Simulation summary

Task: estimate the optB88-vdW//r2SCAN+rVV10 result for the reaction H2 → H* + H* (with one H going to the surface's O) on Mo(110), with half a layer of O in threefold hollows (2×1) (1.12 nm² cell) (remark: r2SCAN+rVV10 missed its lab check on barriers).
Answer: barrier height measured from the adsorbed state 0.70 eV and E_TS relative to the separated reactants 0.71 eV

Q: What does r2SCAN with semicore states give for an In atom (bonded to 5 O at 2.07 to 2.25 Å) in amorphous InGaZnO4 of low density (4.75 g/cm³) (defect-free, quenched sample 7) (remark: such values missed their lab check, which had only other elements; a learned potential made the glass)?
A: The nuclear quadrupole interaction constant C_Q(¹¹⁵In) is -283 MHz.

Q: What does HSE06-D3(BJ)//r2SCAN+rVV10 give for the etch step (*Si)2(*SiH)SiH + H2O2(g) → (*Si)2(*SiH)Si(OH) + H2O(g) (H2O2 replacing H) on (2×1) Si(100) with H on every dimer atom, one each (1.18 nm^2 surface supercell) (remark: not checked against measurements)?
A: The overall reaction energy, separated reactants to separated products is -4.21 eV.

Q: What does transition-state theory on r2SCAN+rVV10 give for bis(ethylcyclopentadienyl)ruthenium adsorbed on a full inhibitor layer of 1,2-ethanedithiol (bound by ethanedithiol → C2H5S2* + ½ H2; 3.2 per nm²), less one molecule per cell, on bare (0001) face of ruthenium (1.57 nm² supercell, gas pressure 10 Pa) (remark: not checked against measurements; with estimated vibrations)?
A: The log10 θ_eq of the intact molecule at 250 °C, neglecting reactions is -3.3.

Task: estimate the HSE06 result for CSn3Zr5 (P6_3/mcm) (cell and coordinates from the r²SCAN meta-GGA).
Answer: (ρ₀λ)_a, constant mean free path 32.3 ×10⁻¹⁶ Ω m², ρλ along the c axis at constant λ 14.7 ×10⁻¹⁶ Ω m² and ρ_0λ from the directionally averaged conductivity in the constant-mean-free-path approximation 23.1 ×10⁻¹⁶ Ω m²

Q: What does DD-PBE0 on HSE06 geometries give for Ge incorporated on the Si sublattice complexed with a vacant O site in α-quartz O2Si (P3_221) (charge +1, spin 1/2, about C1 symmetry, nucleus: Si with 4 O at 1.61 to 1.62 Å, 3.11 Å from the atom with the most spin) (remark: this charge is never the stable one; the isotropic part lacks core polarization)?
A: The Si-29 contact hyperfine constant is -26.0 MHz and the anisotropic HF interaction constant b for ²⁹Si (defined by A∥ = a + 2b) is -2.24 MHz.

Task: estimate the transition-state theory on HSE06-D3(BJ)//r2SCAN+rVV10 result for the reaction [C5H7O2]* + MoCl5 → Cl* + [C5H7O2]MoCl4* at a full inhibitor layer of acetylacetone (enol) (bound by Hacac + OH* → C5H7O2* + H2O; 3.3 per nm²), less one molecule per cell, on a-HfO2 (6.7 OH/nm²) (1.19 nm² supercell, gas pressure 10 Pa) (remark: not checked against measurements; its electronic state is in doubt; one patch of a glass that a learned potential made; the product can fall back, so it assumes a further step that takes 1 s; with estimated vibrations).
Answer: log10(r_net / s⁻¹) per site at 250 °C, competing reactions neglected -11.8, log10(r_net / s⁻¹) per site at 400 °C, competing reactions neglected -12.3 and log10(r_net / s⁻¹) per site at 550 °C, competing reactions neglected -12.5

Q: What does HSE06 on r2SCAN geometries give for a Ga atom (bonded to 4 O; 3.40 Å from the defect) at interstitial H (charge -1; as H on metal; nearest metals Ga at 1.5 Å, Ga at 2.3 Å, Ga at 3.0 Å, Ga at 3.4 Å and Ga at 3.5 Å) in non-crystalline Ga2O3 (remark: such values missed their lab check; a learned potential made the glass; usually not the lowest form at this charge; includes a lasting rearrangement of the glass; the sign means little, as η is near 1)?
A: The ⁷¹Ga quadrupole coupling constant (C_Q) is 9.3 MHz.